Calculated properties

Task: estimate the DFT-PBEsol result for a sheet of In6Te3SeS2.
Answer: enthalpy of mixing from the two-dimensional end members In2TeSe and In2TeS of the same structure type -0.996 meV/atom

Task: estimate the DFT-PBEsol result for a nanosheet of In4Te2SeS (remark: doubtful: the cell and its end members may not have kept one structure).
Answer: enthalpy of mixing from the two-dimensional end members In2TeSe and In2TeS of the same structure type -0.490 meV/atom